When Ba2SrRu3O9 in R-3m (at 6 GPa) is calculated with DFT-r2SCAN, the dilatation ΔV/V is -4.257 %.
We ran DFT-r2SCAN on HfZr6N7 in #166 (at 3 GPa) and found that its dilatation ΔV/V is -1.100 %.
When NaScAg2Cl6 in #146 (at 3 GPa) is calculated with DFT-HSE06, the dilatation ΔV/V is -8.079 %.
We ran DFT-r2SCAN on In2Ga5As5Sb2 in #160 (at 4 GPa) and found that its dilatation ΔV/V is -5.621 %.
When CuIn2Bi in R3m (at 6 GPa) is calculated with DFT-r2SCAN, the dilatation ΔV/V is -8.380 %.
When Sr2Zn4Ga3Sn in #115 (at 6 GPa) is calculated with DFT-r2SCAN, the dilatation ΔV/V is -8.575 %.
When Mn2PtPdNi2 in P4/mmm (at 6 GPa) is calculated with DFT-PBEsol, the dilatation ΔV/V is -3.089 %.
When Mn3Pd4In in #139 (at 2 GPa) is calculated with DFT-PBEsol (remark: not the ground state), the dilatation ΔV/V is -1.329 %.
When BaYMn4P4 in #123 (at 1.5 GPa) is calculated with DFT-PBEsol, the dilatation ΔV/V is -1.304 %.
When Mg2GdAg in I4/mmm (at 1.5 GPa) is calculated with DFT-PBEsol, the dilatation ΔV/V is -2.676 %.
When SnS2 in #166 (at 3 GPa) is calculated with r2SCAN+D3(BJ), the dilatation ΔV/V is -7.492 %.
When Ru2Co3Si10 in #166 (at 10 GPa) is calculated with DFT-r2SCAN, the dilatation ΔV/V is -4.550 %.
We ran HSE06+D3 on CS2 in Cmce (at 1 GPa) and found that its dilatation ΔV/V is -15.29 %.
When CaIrO3 in P6322 (at 6 GPa) is calculated with DFT-r2SCAN, the dilatation ΔV/V is -4.736 %.
When BaSrHg2Sb2 in #164 (at 4 GPa) is calculated with DFT-r2SCAN, the dilatation ΔV/V is -9.300 %.
We ran DFT-r2SCAN on MgCdZn5O7 in #160 (at 7.5 GPa) and found that its dilatation ΔV/V is -4.776 %.
We ran DFT-HSE06 on SrO2 in #139 (at 3 GPa) and found that its dilatation ΔV/V is -3.379 %.
When ScZn3AlO6 in #160 (at 3 GPa) is calculated with DFT-r2SCAN, the dilatation ΔV/V is -1.640 %.
We ran DFT-r2SCAN on Pb2ZnSnTe4 in #123 (at 1 GPa) and found that its dilatation ΔV/V is -2.259 %.
We ran r2SCAN+D3(BJ) on I in #139 (at 4 GPa) and found that its dilatation ΔV/V is -14.18 %.
We ran DFT-r2SCAN on Al5N3PAs in #160 (at 5 GPa) and found that its dilatation ΔV/V is -3.848 %.
We ran r2SCAN+D3(BJ) on Ti2Pt3S4Se6 in #156 (at 2 GPa) and found that its dilatation ΔV/V is -5.080 %.
When Zr6PdSe2 in #189 (at 10 GPa) is calculated with DFT-r2SCAN, the dilatation ΔV/V is -6.621 %.
When corundum-type V2O3 in #167 (at 6 GPa) is calculated with DFT-r2SCAN, the dilatation ΔV/V is -2.432 %.
When CBr4 in I-42m (at 2 GPa) is calculated with HSE06+D3, the dilatation ΔV/V is -20.41 %.
We ran DFT-r2SCAN on TiMoTaC3 in P3m1 (at 16 GPa) and found that its dilatation ΔV/V is -4.559 %.
We ran DFT-r2SCAN on Sc6RuSe2 in #189 (at 12 GPa) and found that its dilatation ΔV/V is -10.89 %.
When Sr4Hf3O10 in #139 (at 15 GPa) is calculated with DFT-r2SCAN, the dilatation ΔV/V is -7.717 %.
When 33R-SiC in #160 (at 8 GPa) is calculated with DFT-r2SCAN, the dilatation ΔV/V is -3.248 %.
We ran DFT-r2SCAN on TiNbPd8 in #83 (at 6 GPa) and found that its dilatation ΔV/V is -2.824 %.
We ran HSE06+D3 on CIN in #160 (at 1 GPa) and found that its dilatation ΔV/V is -12.61 %.
We ran rev-vdW-DF2 on SnVMoS6 in #156 (at 3 GPa) and found that its dilatation ΔV/V is -6.175 %.